Simulation summary

Formula & System & Theory & Remark & Surface segregation energy from a substitutional site in bulk WSi$_2$ to the TaN fracture surface (negative if favorable) [eV] \\
\hline
Sb substituting for Si at the tetragonal WSi$_2$(110)/Ta-terminated WC-type TaN(0001) coincidence interface & solute coverage 1 atom per 0.71 nm², 4:9 coincidence cell, 0.2° rotation, TaN strained 3.1% and 2.3% & DFT-r2SCAN & not checked against measurements; an idealized interface, with no sites tried inside the TaN; the host has moments that may be an artifact; the conductor would break within itself first & -3.98 \\